1. cubic Ni3Si (space group Pm-3m, No. 221), La in solid solution, Δμi ≤ 0 and vacancy E_f ≥ 0 as the only bounds on the rich limits, no limits from other compounds: PBEsol on r2SCAN geometries (remark: the same calculation in r2SCAN missed its lab check; this route is in doubt) Q (V_Ni mechanism, equilibrium, Ni-rich, from the most stable site) 4.74 eV, equilibrium activation energy for diffusion by the Ni vacancy mechanism, relative to its most stable site (Si-rich limit) 1.24 eV
2. orthorhombic Ni2Si (space group Pnma, No. 62), Ca in solid solution, Δμi ≤ 0 and vacancy E_f ≥ 0 as the only bounds on the rich limits, no limits from other compounds: RPBE on r2SCAN geometries (remark: the same calculation in r2SCAN missed its lab check; this route is in doubt) Q (V_Ni mechanism, equilibrium, Ni-rich, from the most stable site) 3.57 eV, equilibrium activation energy for diffusion by the Ni vacancy mechanism, relative to its most stable site (Si-rich limit) 1.40 eV